Within DFT (PBEsol), TaRu₃C (111) (Pm3̄m) is found to have an E_surf of 2.23 J/m². La₃Mg₂Ag₃Cd (131) (Amm2) (same facet, different termination) was studied in r2SCAN meta-GGA, where its E_surf equals 0.90 J/m².